First-principles data

formula	space group	case	theory	remark	result
polar orthorhombic (Pca21) Hf0.5Zr0.5O2 with Sc on 12.5% of the cation sites and W on 6.25% of the cation sites	-	0 GPa, one Hf13Zr13Sc4W2O64 quasirandom supercell, spatially uniform +P to −P switching, cross-plane oxygen motion through Pbcm	HSE06 on r2SCAN+rVV10 geometries	-	theoretical Eg (at the transition state) 3.4 eV
gaseous AlCl2(iPr-amd)	-	name: dichloro(N,N'-diisopropylacetamidinato)aluminium	binary-encounter-Bethe (BEB) theory on G0W0 levels//ωB97X-D3(BJ)	not checked against measurements	total electron-impact ionization cross section Q_ion(10 eV) 0.185 Å²; total electron-impact ionization cross section Q_ion(12 eV) 0.938 Å²; total electron-impact ionization cross section Q_ion(15 eV) 4.62 Å²; total electron-impact ionization cross section Q_ion(20 eV) 12.8 Å²; total electron-impact ionization cross section Q_ion(30 eV) 24.5 Å²; total electron-impact ionization cross section Q_ion(50 eV) 33.9 Å²
antipolar orthorhombic (Pbca) ZrO2 with uncompensated vacancies on 3.12% of the O sites	-	clamped to the polar phase's (111) plane at +2% biaxial strain, in its own lowest orientation, Zr32O62 cell	DFT-LDA	not checked against measurements	theoretical Eg (counting any defect levels) 0.9 eV
Ni2Si	Pnma	free-standing 0.64 nm diameter [100] nanowire, 15 atoms per repeat, as Ni10Si5	r²SCAN	partly reconstructed from the ideal cut; magnetic here, unlike the bulk, perhaps spuriously; functionals differ widely on its moments	DOS at EF 0.466 states/(eV atom)